Ba₂Sr₃CaMg₂Si₄O₁₆ [#6] / r²SCAN + spin-orbit coupling / energy separation of the spin-split valence bands 2 meV / spin splitting of the conduction band 0.00 meV
C₇H₁₂N₂O₆ [#4] / r²SCAN + spin-orbit coupling / energy separation of the spin-split valence bands 0.00 meV / spin splitting of the conduction band 0.00 meV